DFT results

With LDA, we obtain for Pb2SnNbO6 (P4/mmm) (at 5 GPa) a lattice constant a of 4.003 Å, a lattice constant c of 7.990 Å, a density of 9.365 g/cm³, a mean distance to the nearest neighbour of 2.152 Å, a shortest distance from O to its first shell of neighbours of 1.964 Å and a longest distance from O to its first shell of neighbours of 2.031 Å. With PBE, we obtain for YVB3C (Pbam) a lattice constant a of 5.830 Å, a lattice constant b of 11.06 Å and a lattice constant c of 3.588 Å. Calculations on In2Al4As4BiP (P3m1, trigonal) with r²SCAN yield a lattice constant a of 4.143 Å, a lattice constant c of 20.61 Å, a density of 4.756 g/cm³, a mean distance to the nearest neighbour of 2.501 Å, a shortest distance from Al to its first shell of neighbours of 2.359 Å and a longest distance from Al to its first shell of neighbours of 2.732 Å. Calculations on BiP6 (C2/m, monoclinic) (+0.5% uniaxial strain parallel to [001]) with PBEsol yield a lattice constant a of 10.72 Å, a lattice constant b of 3.479 Å, a lattice constant c of 8.519 Å, a density of 5.079 g/cm³, a mean distance to the nearest neighbour of 2.359 Å and a shortest distance from P to its first shell of neighbours of 2.239 Å.